Calculated properties

Crystal; Case; Method; Remark; Result
gaseous di-sec-butylamine (HNsBu2); "C atom (bonded to 2 H and 2 C; one of 2 alike), free gas-phase molecule"; HSE06 ΔSCF on r2SCAN+rVV10 geometries; -; "C 1s core ionization energy (vacuum-level reference, calibrated using one measured peak) 290.22 eV; XPS chemical shift of C 1s vs. C bonded to 4 H in CH4(g) -0.62 eV"
AlN(0001) surface terminated by NH2 on three quarters of the top Al and by NH3 on the remaining quarter; tris(acetylacetonato)ruthenium adsorbed, A = 1.00 nm², P = 10 Pa; transition-state theory on HSE06-D3(BJ)//r2SCAN+rVV10; "not checked against measurements; crowded by its periodic images; the polar slab has an unscreened field"; log₁₀ of the equilibrium fractional surface coverage of the undissociated molecule at 250 °C, reactions excluded -8.3